Simulation summary

When Gd2GeBr2 (space group P-3m1, no. 164) is calculated with r2SCAN+rVV10, the formation energy relative to the convex hull is 0.0 meV atom⁻¹, the cohesive energy is 4.76 eV atom⁻¹ and the mass per unit volume is 6.16 g/cm3. When MgPd9Ga2 (space group P4/mmm, no. 123) is calculated with DFT (r2SCAN), the imaginary part of the interband dielectric function at 3 eV is 12 and the imaginary part of the interband dielectric function at 5 eV is 5.5.